Computed values

Q: What does ωB97M-V//ωB97X-D3(BJ) give for the gas-phase dissociation InCl2(NEt2)⁺ → InCl2 + NEt2⁺ (rearranged) (remark: not checked against measurements; the ion is at best metastable)?
A: The ΔE<sub>diss</sub>(0 K) is -0.27 eV.

Q: What does LDA give for the tetragonal polymorph of HfO<sub>2</sub> (P42/nmc) with silicon replacing 6.25% of the host cations (clamped to the polar phase's (111) plane at 0% biaxial strain, in its own lowest orientation, one quasi-random Hf30Si2O64 cell) (remark: not checked against measurements; the tetragonal cell is distorted, and is tetragonal only on average)?
A: The mean electronic dielectric constant is 5.05.

Q: What does r2SCAN give for an O atom (bonded to 2 In and 1 Ga; 3.75 Å from the defect) at interstitial H (charge -1; as H on metal; nearest metals In at 1.7 Å, Ga at 2.6 Å, Zn at 2.7 Å, Ga at 2.8 Å and Zn at 3.1 Å) in a-InGaZnO (In:Ga:Zn = 2:1:3) (remark: not checked against measurements; a learned potential made the glass; usually not the lowest form at this charge; includes a lasting rearrangement of the glass; without the cell's charged background, about 0.2 eV higher per unit of positive charge; with the core hole its sign may differ)?
A: The initial-state oxygen 1s core-electron binding energy minus its mean value in the film without defects is -0.22 eV and the initial-state O 1s core-level binding energy shift relative to the same atom in the defect-free structure is 0.15 eV.

Task: estimate the RPBE result for a silicon dangling bond back-bonded to three nitrogen atoms near the interface of Si<sub>3</sub>N<sub>4</sub> on polar GaN faces (5.1 Å into the amorphous Si3N4 from interface 2, the N face, (000-1), of GaN against Si3N4, total charge 0, reaction: Si-H + HF → Si-F + H2) (remark: one path at one site in one model; not checked against measurements).
Answer: E<sub>a</sub> (forward) 1.58 eV, reverse activation energy 0.57 eV and ΔE<sub>rxn</sub> 1.00 eV

Q: What does r²SCAN+rVV10 on rescaled rev-vdW-DF2 geometries give for the P adatom on Cu(110) (1.8 P atoms/nm², most stable site) (remark: the same calculation in rev-vdW-DF2 missed its lab check on pure metals)?
A: The P adsorbate formation energy relative to PH<sub>3</sub>(g) less 3/2 H<sub>2</sub>(g) (negative means exothermic) is -1.41 eV.

Task: estimate the r²SCAN+rVV10 result for the reaction Zr(acac)3* + F* + Sn(acac)2(g) → Zr(acac)4* + SnF(acac)(g) at a top Zr atom (originally bonded to 6 F) on β-ZrF4(-111) (1.80 nm² cell) (remark: not checked against measurements; a state may be metastable).
Answer: reaction energy of ligand uptake 0.23 eV

Task: estimate the scalar-relativistic Hartree-Fock result for the Al–Ag pair (neutral atoms, isolated) (lowest electronic state found, relative to the separate atoms) (remark: not checked against measurements).
Answer: E<sub>int</sub> at R = 0.5 Å 1161.3 eV, E<sub>int</sub> at R = 0.6 Å 663.7 eV, E<sub>int</sub> at R = 0.7 Å 405.6 eV, E<sub>int</sub> at R = 0.8 Å 258.4 eV, E<sub>int</sub> at R = 0.9 Å 164.2 eV and E<sub>int</sub> at R = 1 Å 103.5 eV

Task: estimate the r²SCAN ΔSCF result for an O atom (neighbours Ga at 1.89 Å (which has 4 O), Zn at 2.00 Å (2 O), Zn at 2.13 Å (4 O), In at 2.21 Å (5 O); 2.5 Å from the defect) at an O vacancy (charge 0; the missing O was bonded to 2 In and 1 Zn; nearest metals Zn at 1.6 Å, In at 1.9 Å, In at 2.5 Å, Ga at 3.0 Å and Ga at 3.5 Å) in InGaZnO<sub>4</sub> in a low-density amorphous state at 4.75 g/cm³ (remark: not checked against measurements; a learned potential made the glass).
Answer: ΔBE(O 1s) relative to the O mean in the defect-free film 0.19 eV